Calculated properties

When the (V_Zr + V_O) complex in monoclinic ZrO2 (charge -3, spin 1/2, on the O site with 3 Zr at a mean 2.09 Å, about C1 symmetry, nucleus: Zr with 7 O at 2.06 to 2.28 Å, 3.39 Å from the atom with the most spin) is calculated with PBEsol on HSE06 geometries (remark: hardly checked against measurements for such a metal; much of the isotropic part may be the PAW potential's error; the isotropic part is numerically unsure by about 3 MHz; the orbital term is left out, and may be large; the isotropic part lacks core polarization), the isotropic ⁹¹Zr HFCC is -7.96 MHz. We ran r2SCAN on HSE06 geometries on La_Hf in ordered Hf0.5Zr0.5O2 [Pc] (polar orthorhombic phase, Hf and Zr in alternate (001) planes, charge 0, spin 1/2, about C1 symmetry, nucleus: Zr with 7 O at 2.03 to 2.27 Å, 2.27 Å from the atom with the most spin) (remark: a lower, rearranged state exists; the defect's images may have set the spin's place; the isotropic part is numerically unsure by about 3 MHz; the isotropic part lacks core polarization; in a test radical the isotropic part was over 25% off the all-electron value) and found that its isotropic ⁹¹Zr HFCC is 4.33 MHz. We ran r2SCAN on HSE06 geometries on V_Si in zircon (ZrSiO4) (charge -1, spin 1/2, about C1 symmetry, nucleus: Zr with 8 O at 2.10 to 2.28 Å, 3.1 Å from the atom with the most spin) (remark: the state is in doubt; the isotropic part is numerically unsure by about 3 MHz; the isotropic part lacks core polarization; in a test radical the isotropic part was over 25% off the all-electron value) and found that its isotropic ⁹¹Zr HFCC is 3.83 MHz.